[DD-r²SCAN] m-HfO2, C–Y complex (C_O–Y_Hf), in its lowest form at each charge (remark: the supercell may bias an open shell's anisotropy; not checked against measurements): dE_f/dε for biaxial strain in the (001) plane, tension positive, q = 0 = -260 meV/%, strain derivative of the defect formation energy under uniaxial tension along [100], charge state 0 = -121 meV/%
[optB88-vdW on rev-vdW-DF2 geometries] clean hexagonal La2O3(0001), ordered monolayer of the amine C6H7N (R-NH2 → RNH2*, R = phenyl), 2.99 molecules per nm², 2 per cell (remark: this kind of calculation missed its lab check; such changes were mostly too negative): work function change upon coating (vacuum level shift, no band bending) = -0.49 eV
[LAK on r²SCAN geometries] amorphous phase of In-Ga-Zn-O with 1:4:1 cation stoichiometry, O atom (bonded to 3 Ga at 1.86 to 1.95 Å), defect-free, quenched sample 4 (remark: such values missed their lab check; a learned potential made the glass): oxygen-17 quadrupolar coupling C_Q = 4.01 MHz
[r²SCAN with semicore states] non-crystalline In-Ga oxide of metal composition In:Ga = 1:2, O atom (bonded to 1 In and 2 Ga at 1.83 to 2.12 Å), defect-free, quenched sample 5 (remark: such values missed their lab check; a learned potential made the glass): oxygen-17 quadrupolar coupling C_Q = 4.34 MHz
[HSE06 hybrid DFT] wurtzite GaN, Li–Mn complex (Li_Ga–Mn_Ga), charge 0, spin 1, about Cs symmetry, nucleus: N with 1 Mn at 1.71 Å, 2 Ga at 2.00 Å and 1 Li at 2.27 Å, 1.71 Å from the atom with the most spin: p-projected spin magnetization within the atom's PAW sphere = -0.072 electrons
[r²SCAN with semicore states] non-crystalline In-Zn oxide of metal composition In:Zn = 2:1, O atom (bonded to 3 In at 2.11 to 2.20 Å), defect-free, quenched sample 4 (remark: such values missed their lab check; a learned potential made the glass): oxygen-17 quadrupolar coupling C_Q = -1.70 MHz
[ωB97X-D3(BJ)] gaseous NbF5(thf), name: pentafluoro(tetrahydrofuran)niobium: energy of zero-point vibrations = 3.585 eV
[BEEF-vdW on rev-vdW-DF2 geometries] bare Pt(111) surface, ordered monolayer of the sulfonic acid C18H38O3S (R-SO3H → RSO3* + ½ H2, R = octadecyl), 3.75 molecules per nm², 1 per cell (remark: this kind of calculation missed its lab check; such changes were mostly too negative): ΔΦ = -0.06 eV
[r2SCAN meta-GGA] ordered Ga0.75Al0.25P [P-43m], Au on the Ga site, an ordered alloy (remark: the spin is unsure): number of unpaired spins in charge state -1 = 1, number of unpaired spins in charge state -2 = 0.0, local magnetic moment on the Au atom in charge state -1, within its PAW sphere = 0.19 μ_B
[RPBE at r²SCAN's lattice] zinc-blende AlAs [F-43m], C on As's site next to interstitial H, charge 0, C3v symmetry: length of the C–H bond at the defect center in a supercell of 64 lattice sites with single-k-point sampling = 1.126 Å
[r²SCAN+rVV10] 4H-SiC(000-1) (top C atoms each bonded to one H) after replacing 1.0 H/nm² with Br, reaction H(surface) + HBr(g) → Br(surface) + H2(g), 0.98 nm² cell (remark: this method missed its lab check on metals; on the hexagonally stacked one of this polytype's two terraces): coverage-averaged reaction energy, 0 → this coverage = 0.47 eV
[r²SCAN+rVV10] free-standing (100) slab of antipolar orthorhombic (Pbca) ZrO2 with 6 cation layers, indexed on a 10.1 × 5.3 × 5.1 Å cell, with 2 × (O replaced by 2 F) on each face per 27 Å² cell (remark: not checked against measurements; the bare film is only metastable): oxygen-to-fluorine substitution energy of the bare film per O replaced by 2 F (reactant HF, byproduct H2O, negative if favorable) = -2.633 eV, ionization potential change ΔI compared with the bare slab (bulk valence band top to vacuum level, both faces averaged) = 0.32 eV